First-principles data

an antiparallel bilayer of BN in Ab Ba stacking (site letters run upward through the stack, cations lowercase and anions uppercase) was studied in optB86b-vdW (remark: not checked against measurements), where its rigid-layer shear (C) mode frequency equals 34.2 cm-1 and its interlayer breathing mode of rigid layers equals 87.4 cm-1. Within scalar-relativistic r2SCAN, an isolated pair of neutral Pd and Pb atoms (lowest electronic state found, the interaction energy over the bare nuclei's repulsion) (remark: not checked against measurements) is found to have a V(r)/[Z₁Z₂e²/(4πε₀r)] at a separation of 0.4 Å of 0.0616, a V(r)/[Z₁Z₂e²/(4πε₀r)] at a separation of 0.45 Å of 0.0484, a V(r)/[Z₁Z₂e²/(4πε₀r)] at a separation of 0.5 Å of 0.0388, a V(r)/[Z₁Z₂e²/(4πε₀r)] at a separation of 0.6 Å of 0.0260, a V(r)/[Z₁Z₂e²/(4πε₀r)] at a separation of 0.7 Å of 0.0176 and a V(r)/[Z₁Z₂e²/(4πε₀r)] at a separation of 0.8 Å of 0.0119. Within PBE0-D3(BJ)/SMD//B3LYP-D4, hydrolytic Si–O scission by H3O⁺(aq) in SiF3-OPO(OH)2 (PSG cluster model) (1 M etchant, 3 more waters treated explicitly, associative channel) (remark: this method missed its lab check; probably too high, as the hydronium must stay beside the bond) is found to have a ΔG(separated reactants → reactant complex) at 25 °C of 7.0 kJ/mol, a free energy of the Si–O bond-forming transition state TS1 relative to the isolated reactants at 25 °C of 25.3 kJ/mol, a relative free energy ΔG of the adduct IM1 at 25 °C (separated reactants taken as zero) of 9.0 kJ/mol, a relative Gibbs energy of the adduct INT2 (25 °C, separated reactants as zero) of -5.6 kJ/mol, a ΔG(TS3, Si–O cleavage + H transfer) vs. separated reactants at 25 °C of 24.3 kJ/mol and a ΔG of the product complex vs. separated reactants (25 °C) of 0.8 kJ/mol. Within LC-ωPBE-D3(BJ)/SMD//B3LYP-D4 with no outer waters, the complexation equilibrium [CrCl4(H2O)2]⁻(aq) + Cl⁻(aq) ⇌ [CrCl5(H2O)]²⁻(aq) + H2O (remark: the same calculation in ωB97M-V/SMD missed its lab check; the method's mean absolute error on like measurements is 8.8 log units) is found to have a log K for binding at 25 °C of 0.5. the gas-phase silylation Ni(acac)2 + Si2H6 → Ni(SiH3)(acac) + SiH3OC(CH3)(CHC(CH3)(O)) (acac: acetylacetonate) was studied in r2SCAN-D4//ωB97X-D3(BJ) (remark: not checked against measurements; a ground state's spin is unsure), where its molar reaction enthalpy Δ_rH at T = 298 K equals 109.3 kJ/mol. The reaction Mo(cht)(CO)3 → Mo(cht)(CO)2* + CO (Mo(cht)(CO)3 = tricarbonyl(cycloheptatriene)molybdenum) on methylated amorphous SiO2 with 2.8 × 10¹⁴ Si-CH3/cm² and 1.4 × 10¹⁴ OH/cm² (SiOCH model) (in-plane cell area 1.45 nm²) was studied in ωB97M-V//r2SCAN+rVV10 (remark: not checked against measurements; one patch of a glass that a learned potential made; the slab may have a lower form), where its reaction energy from the separated reactants to the adsorbed products equals 0.44 eV, its ΔE_rxn (separated reactants → separated products) equals 0.61 eV and its desorption energy of the gaseous by-product equals 0.17 eV. the aqueous oxidation of the Ge-Si bond of GeH-Si at a corner of a ten-atom cage cut from silicon and capped with H, as on a (111) face, with Si elsewhere (a cluster model of SiGe) by peracetic acid (with 3 extra explicit solvent waters and 1 molar etchant, an alternative (concerted oxidation) to the lowest-lying pathway found) was studied in PBE0-D3(BJ)/SMD//B3LYP-D4 (remark: this method missed its lab check; ωB97M-V's barriers for Ge and SiGe are far above those from measured etch rates), where its maximum Gibbs energy rise from the reactants or any minimum to a later transition state at 25 °C equals 101.4 kJ/mol. A C atom (in C2H6N; bonded to 3 H and N; C-N 1.44 Å) of the adsorbed product of the step Hf(NMe2)4 → Hf(NMe2)3* + NMe2* on bare AlN(10-10) (coverage 1.08 per nm²) was studied in r2SCAN ΔSCF on r2SCAN+rVV10 geometries (remark: its lab check passed, but had no case like this; the product may have lower forms), where its C 1s XPS peak position on a binding-energy scale zeroed at the adsorbate-free surface's vacuum level and calibrated with one measured line equals 290.45 eV. A Si dangling bond (backed by three Si, a centre of the Pb family) near the interface of SiO2 on (001)-oriented Si (structure model 2) (1.2 Å into the Si from interface 2, total charge 0, reaction: Si-H + H2O → Si-OH + H2) was studied in HSE (remark: one path at one site in one model; a route with other bond changes is lower; not checked against measurements), where its E(TS) w.r.t. isolated passivated site (q = 0) + gas-phase H2O equals 2.44 eV. porous organosilicate glass (SiCOH) with two methyl groups to three Si was studied in r2SCAN+rVV10 (remark: the glass is a bond-switching model), where its calculated electronic gap with band tails included equals 6.26 eV. The reaction [C6H5N]H* + Ru(EtCp)(dmpd) → [C6H5N]Ru(EtCp)* + Hdmpd (Ru(EtCp)(dmpd) = (2,4-dimethylpentadienyl)(ethylcyclopentadienyl)ruthenium) at a full inhibitor layer of aniline (bound by aniline → C6H6N* + ½ H2; 4.5 per nm²), less one molecule per cell, on bare TiN(100) (1.78 nm² cell) was studied in rev-vdW-DF2//r2SCAN+rVV10 (remark: not checked against measurements; from a constrained structure, not a true saddle; its electronic state is in doubt), where its E_a from the adsorbed state equals 4.93 eV. Iron at an interstitial site in m-HfO2 was studied in DD-RSH-CAM (remark: a lower state may be missing; less sure for a partly filled d or f shell; the carriers may be the host's own; a charge may not be stable; this method missed its lab check), where its (+4/+3) level relative to the valence band maximum equals 0.78 eV and its (+4/+3) level's depth below the conduction band minimum equals 6.00 eV. A tantalum-on-molybdenum substitution in 2H-MoS2 (optimal growth conditions for doping, Ta at -3.19 eV and Mo at -2.54 eV on a chemical-potential scale where the pure elements are 0) was studied in r2SCAN+rVV10 with HSE06 band edges (remark: not checked against measurements), where its defect formation energy at the valence band maximum (q = -1) equals 0.25 eV and its defect formation energy with E_F halfway between the VBM and CBM equals -0.49 eV. A scandium-on-carbon substitution in 3C-SiC (space group F-43m) (net charge +1, off-centre Sc in the optimised geometry, akin to an interstitial with an adjacent vacancy, scattering by mobile carriers omitted) was studied in r2SCAN + T-matrix and Boltzmann transport (remark: this method missed its lab check on dopants that give free carriers; the defect's scattering is probably a little low; may not be converged in the phonon mesh; rough, as it's largely extrapolated to long waves), where its κ_lat(300 K) at a defect concentration of 1×10²¹ cm⁻³ equals 79.7 W/mK. Within r2SCAN on HSE06 geometries, nitrogen at an interstitial site in cubic In2O3 (charge 0, spin 1/2, about C1 symmetry, nucleus: In with 6 O at 2.07 to 2.30 Å, 2.99 Å from the atom with the most spin) (remark: the isotropic part lacks core polarization) is found to have an isotropic part of the ¹¹⁵In hyperfine interaction of -58.3 MHz and a ¹¹⁵In dipolar hyperfine coupling T (A∥ = A_iso + 2T) of 0.96 MHz. Within HSE06 on r2SCAN geometries, an O atom (bonded to 3 In and 1 Ga at 1.91 to 2.29 Å) in a-In-Ga-O (cation ratio In:Ga = 3:1) (melt-quench model no. 4, without defects) (remark: such values missed their lab check; a learned potential made the glass; the sign means little, as η is near 1) is found to have a ¹⁷O NMR quadrupolar coupling parameter C_Q of -1.98 MHz. Within PBEsol (partly with r2SCAN force constants) + T-matrix and Boltzmann transport, a boron-on-aluminum substitution in zincblende AlP (space group F-43m) (neutral charge state) (remark: the same calculation in r2SCAN missed its lab check) is found to have a defect concentration giving Δκ_L/κ_L,0 = −10% at room temperature of 2.1e+19 per cm³ and a defect concentration giving Δκ_L/κ_L,0 = −50% at room temperature of 3.5e+20 per cm³. the third transition state in the aqueous cleavage of the Si-Si bond of SiH(SiH3)2-SiH3 (a cluster model of silicon) by F⁻ with NH4⁺ (3 further explicit waters, etchant at 1 mol/L, its parts already together, associative path; at this point: H transfer) was studied in B3LYP-D4/C-PCM, where its distance between the central Si and the leaving Si equals 4.282 Å and its imaginary frequency magnitude equals 318 cm-1. Within BEEF-vdW on rev-vdW-DF2 geometries, an ordered monolayer of the thiol C11H24S (R-SH → RS* + ½ H2, R = undecyl) on bare (0001)-oriented ruthenium surface (coverage 3.97 molecules nm⁻², 1 per surface cell) (remark: this kind of calculation missed its lab check; such changes were mostly too negative) is found to have a work function change upon coating of -1.97 eV. Within r2SCAN ΔSCF on r2SCAN+rVV10 geometries, a C atom (bonded to 3 H and N; C-N 1.46 Å) of intact adsorbed Hf(NMe2)4 on amorphous Si3N4 slab terminated by NH2 (4.3 nm⁻²) and NH (4.3 nm⁻²) (adsorbed at a surface density of 0.86 × 10¹⁴ per cm²) (remark: not checked against measurements; one small patch, and a learned potential made the glass; the surface is metastable, as it has a lower form; a bond of the surface opens) is found to have a ΔE_B(C 1s) vs. C bonded to 3 H and 1 N in Hf(NMe2)4(g) of -1.73 eV, a C 1s core-level shift in the initial-state approximation, referenced to C bonded to 3 H and N in gas-phase Hf[N(CH3)2]4 of -0.64 eV and an electronic relaxation contribution to the carbon 1s core-electron binding energy shift relative to C bound to 3 H and N in gas-phase Hf[N(CH3)2]4 of -1.09 eV. Within ωB97X-D3(BJ), gaseous W(CO)4(NCMe)⁺ (doublet, cation of: (acetonitrile)tetracarbonyltungsten) is found to have a max. bond angle C-W-N of 163 °. Within r2SCAN ΔSCF on r2SCAN+rVV10 geometries, a surface Mo atom (bonded to 10 Mo, and to 2 C of the adsorbate; level with the adsorbate-free surface's top heavy atom) beside intact adsorbed hexafluorobutadiene on bare (110)-oriented molybdenum surface (adsorbed at a surface density of 0.89 × 10¹⁴ per cm²) (remark: its lab check passed, but had no case like this; at best metastable, as a reacted form is lower) is found to have a Mo 3d5/2 core-level binding energy relative to E_F (calibrated against one experimental peak) of 227.56 eV, a Mo 3d5/2 CLS relative to the substrate component of -0.33 eV, a Mo 3d5/2 initial-state shift vs. the substrate line of -0.33 eV and a ΔBE_final(Mo 3d5/2) vs. substrate peak of 0.00 eV. Within ωB97X-D3(BJ), the post-reaction complex of the ligand exchange CrO2Cl2 + Zn(C2H5)2 → CrO2(C2H5)Cl + Zn(C2H5)Cl in the gas phase (multiplicity = 1) is found to have a r(Cr–Cl) of the scissile bond of 3.82 Å, a Cr-Cl Mayer bond order (bond broken by the reaction) of 0.03, a r(Zn–C) of the scissile bond of 4.14 Å, a Zn-C Mayer bond order (bond broken by the reaction) of 0.00, a separation of the chromium and carbon atoms between which the reaction forms a bond of 1.97 Å and a Cr–C Mayer BO (bond made in the reaction) of 1.02. Within HSE, Ga-substituted wurtzite AlN (50% cation-site substitution) (unstressed single-domain crystal, disorder represented by a single Al24Ga24N48 quasirandom cell) (remark: not checked against measurements) is found to have a stress-form piezoelectric constant (e33) of 1.08 C/m2, a stress-form piezoelectric constant (e31) of -0.50 C/m2, a stress-form piezoelectric constant (e15) of -0.33 C/m2 and an effective thin-film piezoelectric coefficient e31,f of -0.78 C/m2.